Formula  Case  Functional  Remark  D(0 K) [eV]
gas-phase dissociation MoCl5(SMe2)⁻ → MoCl5⁻ + Me2S  -  ωB97M-V//ωB97X-D3(BJ)  not checked against measurements; far from the other functionals  0.57
gas-phase dissociation PH2Et⁺ → PHEt⁺ (rearranged) + H  -  ωB97M-V//ωB97X-D3(BJ)  not checked against measurements  2.46
gas-phase dissociation HfCl4(NHMe2)⁺ (in loosely held pieces) → HfCl4⁺ + HNMe2  -  ωB97M-V//ωB97X-D3(BJ)  not checked against measurements  3.60
gas-phase bond cleavage in PbOF2⁻ yielding PbOF + F⁻  -  ωB97M-V//ωB97X-D3(BJ)  not checked against measurements  2.99
gas-phase dissociation InMe2Br⁺ → InMe2⁺ + Br  -  ωB97M-V//ωB97X-D3(BJ)  not checked against measurements  0.71
bond cleavage in isolated HNCO⁻ giving CO + NH⁻  parent molecule: isocyanic acid  ωB97M-V//ωB97X-D3(BJ)  not checked against measurements; the ion is at best metastable  2.92
breakup of the free negative ion GeF2(OH)2⁻ into GeF(OH)2⁻ and F fragments  -  ωB97M-V//ωB97X-D3(BJ)  not checked against measurements  3.20
gas-phase dissociation Ru(allyl)I⁺ → RuI⁺ + allyl  -  ωB97M-V//ωB97X-D3(BJ)  not checked against measurements; a ground state's spin is unsure  3.10
gas-phase bond cleavage in BCl2I⁻ yielding BCl2 + I⁻  -  ωB97M-V//ωB97X-D3(BJ)  not checked against measurements  1.22
the gas-phase dissociation CH2FCl⁻ (in loosely held pieces) → CH2Cl + F⁻  -  ωB97M-V//ωB97X-D3(BJ)  not checked against measurements  1.65
gas-phase dissociation MeOH⁺ → CH3 + OH⁺  parent molecule: methanol  ωB97M-V//ωB97X-D3(BJ)  not checked against measurements  6.28
the gas-phase dissociation Ru(C2H4)(CO)4⁺ → Ru(C2H4)(CO)3 + CO⁺  -  ωB97M-V//ωB97X-D3(BJ)  not checked against measurements  8.27
gas-phase dissociation Si(iBu)Cl3⁻ → Si(iBu)Cl2⁻ + Cl  -  ωB97M-V//ωB97X-D3(BJ)  not checked against measurements  2.82
loss of NC4H8 from gas-phase TaCl4(NC4H8)⁺ to form TaCl4⁺  ligand: pyrrolidino  ωB97M-V//ωB97X-D3(BJ)  not checked against measurements  2.15
gas-phase bond cleavage in IrOCl⁻ yielding IrO + Cl⁻  -  ωB97M-V//ωB97X-D3(BJ)  not checked against measurements; unsure, as CCSD(T) disagrees; a ground state's spin is unsure  3.10
BCl2 + Cl⁺ dissociation channel of isolated BCl3⁺  -  ωB97M-V//ωB97X-D3(BJ)  not checked against measurements  6.74